With DFT-PBEsol, we obtain for tetragonal Sn$_{2}$SeO$_{5}$ in P$\bar{4}$2$_{1}$c, tetragonal (at the lattice parameters of Sn$_{2}$SO$_{5}$) a minimum optical phonon frequency ω$_{min}$ at the Γ point (imaginary modes negative) of 24.70 cm-1. With DFT-PBEsol, we obtain for monoclinic NiAgF$_{4}$ in C2/m, monoclinic (at the lattice parameters of PdAgF$_{4}$) a magnetic moment per atom of 0.17 μB/atom. With PET-MAD-S 1.6 (machine-learned potential), we obtain for vanadium aluminum carbide MAX phase a mean atomic volume of 11.8 A^3/atom. With vdW-DF, we obtain for TeAsI in C2/m a formation energy from the elements of -0.29 eV atom⁻¹. With DFT (LDA), we obtain for monoclinic Ge$_{4}$SeTe$_{3}$ in Pm, monoclinic (external pressure of 2 GPa) a mean atomic volume of 23.9 A^3/atom. Calculations on MoGeO4 in I41md with DFT-r2SCAN yield a magnetic moment per atom of 0.33 μB/atom. Calculations on Pb3Ge2Sn in I-4m2 with DFT-PBEsol yield a stiffness matrix element C33 of 50.45 GPa, a stiffness matrix element C44 of 16.91 GPa and a polycrystalline P-wave velocity of 2.773 km s⁻¹. With r2SCAN+rVV10, we obtain for Ge6SnSe8 in R-3 (+3.6% shear strain between [1-100] and [0001]) an average nearest-neighbor distance of 2.538 Å, a minimum distance from Sn to its nearest neighbors of 2.721 Å and a distance from Sn to its farthest first-shell neighbor of 2.728 Å.